DFT results

- InGaZnO4 (amorphous), O atom (bonded to 2 In and 1 Zn at 1.94 to 2.17 Å), defect-free, melt-quenched sample 1: HSE06 on r²SCAN geometries (remark: such values missed their lab check; a learned potential made the glass) oxygen-17 quadrupolar coupling C_Q 4.84 MHz
- amorphous mixed oxide of indium, gallium and zinc in the atomic proportions 2:1:1, O atom (bonded to 3 In and 1 Ga at 2.01 to 2.27 Å), defect-free, melt-quenched sample 4: r²SCAN (remark: such values missed their lab check; a learned potential made the glass; the sign means little, as η is near 1) oxygen-17 quadrupolar coupling C_Q -1.96 MHz, asymmetry η_Q of the quadrupole coupling tensor 0.92
- amorphous In-Ga-Zn oxide (In:Ga:Zn = 1:3:2), O atom (bonded to 2 Ga and 1 Zn; to 1 In, 2 Ga and 1 Zn without the defect; 2.85 Å from the defect) at interstitial H (charge -1; as a hydroxyl; nearest metals Ga at 2.4 Å, Zn at 2.5 Å, In at 3.1 Å, Ga at 3.4 Å and Zn at 3.7 Å): r²SCAN (remark: such values missed their lab check; a learned potential made the glass; it may ionize in a larger cell; metals trap two of the electrons, and in HSE06 such forms are almost never as stable as charge +1) oxygen-17 quadrupolar coupling C_Q 4.56 MHz, asymmetry η_Q of the quadrupole coupling tensor 0.69
- amorphous In-Ga-Zn oxide (In:Ga:Zn = 4:2:3), O atom (bonded to 4 In; 3.18 Å from the defect) at an O vacancy (charge 0; the missing O was bonded to 2 In, 1 Ga and 1 Zn; nearest metals In at 1.7 Å, Zn at 1.9 Å, In at 2.5 Å, Ga at 2.6 Å and Zn at 3.5 Å): r²SCAN (remark: such values missed their lab check; a learned potential made the glass; it may ionize in a larger cell) oxygen-17 quadrupolar coupling C_Q 1.43 MHz, asymmetry η_Q of the quadrupole coupling tensor 0.72
- Ga2O3 (amorphous), O atom (bonded to 4 Ga; 3.41 Å from the defect) at an O vacancy (charge +2; the missing O was bonded to 3 Ga; nearest metals Ga at 1.7 Å, Ga at 2.0 Å, Ga at 2.0 Å, Ga at 3.0 Å and Ga at 3.5 Å): r²SCAN (remark: such values missed their lab check; a learned potential made the glass; includes a lasting rearrangement of the glass) oxygen-17 quadrupolar coupling C_Q -1.76 MHz, asymmetry η_Q of the quadrupole coupling tensor 0.66
- In2O3 (amorphous), O atom (bonded to 4 In; 3.83 Å from the defect) at interstitial H (charge -1; as H on metal; nearest metals In at 1.8 Å, In at 2.0 Å, In at 2.2 Å, In at 3.0 Å and In at 3.4 Å): HSE06 on r²SCAN geometries (remark: such values missed their lab check; a learned potential made the glass; usually not the lowest form at this charge; includes a lasting rearrangement of the glass) oxygen-17 quadrupolar coupling C_Q -2.37 MHz
- amorphous mixed oxide of indium, gallium and zinc in the atomic proportions 2:1:3, O atom (bonded to 1 In, 1 Ga and 2 Zn at 1.84 to 2.38 Å), defect-free, melt-quenched sample 2: HSE06 on r²SCAN geometries (remark: such values missed their lab check; a learned potential made the glass) oxygen-17 quadrupolar coupling C_Q 2.20 MHz
- indium gallium oxide (amorphous, 2 In per 1 Ga), O atom (bonded to 4 In; to 3 In without the defect; 3.36 Å from the defect) at an O vacancy (charge +2; the missing O was bonded to 3 In and 1 Ga; nearest metals Ga at 2.1 Å, In at 2.2 Å, In at 2.6 Å, In at 2.6 Å and Ga at 3.3 Å): LAK on r²SCAN geometries (remark: such values missed their lab check; a learned potential made the glass) oxygen-17 quadrupolar coupling C_Q -1.58 MHz
- amorphous In-Ga-Zn oxide (In:Ga:Zn = 1:1:2), O atom (bonded to 2 In and 2 Zn; 2.73 Å from the defect) at an O vacancy holding two H (charge +2; as one H on metal and a hydroxyl; the missing O was bonded to 1 In, 1 Ga and 2 Zn; nearest metals In at 2.0 Å, Zn at 2.2 Å, Zn at 2.4 Å, Ga at 2.6 Å and Zn at 3.5 Å): r²SCAN (remark: such values missed their lab check; a learned potential made the glass; includes a lasting rearrangement of the glass) oxygen-17 quadrupolar coupling C_Q -1.76 MHz, asymmetry η_Q of the quadrupole coupling tensor 0.59
- indium zinc oxide (amorphous, 1 In per 3 Zn), O atom (bonded to 3 In and 2 Zn; 3.03 Å from the defect) at an O vacancy (charge 0; the missing O was bonded to 3 In and 1 Zn; nearest metals In at 2.0 Å, In at 2.0 Å, In at 2.7 Å, Zn at 2.7 Å and Zn at 2.9 Å): r²SCAN (remark: such values missed their lab check; a learned potential made the glass; it may ionize in a larger cell) oxygen-17 quadrupolar coupling C_Q 1.69 MHz, asymmetry η_Q of the quadrupole coupling tensor 0.70
- amorphous mixed oxide of indium, gallium and zinc in the atomic proportions 1:3:6, O atom (bonded to 1 In and 2 Ga; 3.78 Å from the defect) at interstitial H (charge +1; as a hydroxyl; nearest metals Zn at 2.4 Å, Zn at 2.5 Å, Zn at 2.5 Å, Zn at 2.6 Å and Ga at 2.8 Å): HSE06 on r²SCAN geometries (remark: such values missed their lab check; a learned potential made the glass) oxygen-17 quadrupolar coupling C_Q 5.61 MHz
- amorphous mixed oxide of indium, gallium and zinc in the atomic proportions 10:1:1, O atom (bonded to 4 In; to 3 In without the defect; 3.85 Å from the defect) at interstitial H (charge +1; as a hydroxyl; nearest metals In at 2.5 Å, In at 2.7 Å, Zn at 2.7 Å, In at 2.9 Å and In at 3.1 Å): r²SCAN (remark: such values missed their lab check; a learned potential made the glass) oxygen-17 quadrupolar coupling C_Q 4.53 MHz, asymmetry η_Q of the quadrupole coupling tensor 0.39
- amorphous mixed oxide of indium, gallium and zinc in the atomic proportions 1:1:4, O atom (bonded to 1 In and 3 Zn; 3.25 Å from the defect) at an O vacancy holding one H (charge +1; as H on metal; the missing O was bonded to 4 Zn; nearest metals Zn at 1.9 Å, Zn at 2.1 Å, Zn at 2.4 Å, Zn at 2.8 Å and Zn at 2.9 Å): HSE06 on r²SCAN geometries (remark: such values missed their lab check; a learned potential made the glass) oxygen-17 quadrupolar coupling C_Q -2.03 MHz
- amorphous mixed oxide of indium, gallium and zinc in the atomic proportions 2:2:1, O atom (bonded to 3 In and 1 Zn; 3.00 Å from the defect) at interstitial H (charge -1; as H on metal; nearest metals In at 1.9 Å, In at 2.0 Å, In at 2.8 Å, In at 3.1 Å and In at 3.4 Å): LAK on r²SCAN geometries (remark: such values missed their lab check; a learned potential made the glass; usually not the lowest form at this charge) oxygen-17 quadrupolar coupling C_Q -2.52 MHz
- amorphous mixed oxide of indium, gallium and zinc in the atomic proportions 5:1:3, O atom (bonded to 3 In at 2.04 to 2.12 Å), defect-free, melt-quenched sample 2: r²SCAN (remark: such values missed their lab check; a learned potential made the glass) oxygen-17 quadrupolar coupling C_Q 4.78 MHz, asymmetry η_Q of the quadrupole coupling tensor 0.26
- amorphous mixed oxide of indium, gallium and zinc in the atomic proportions 1:2:1, O atom (bonded to 2 Ga and 1 Zn at 1.80 to 2.02 Å), defect-free, melt-quenched sample 3: LAK on r²SCAN geometries (remark: such values missed their lab check; a learned potential made the glass) oxygen-17 quadrupolar coupling C_Q 4.64 MHz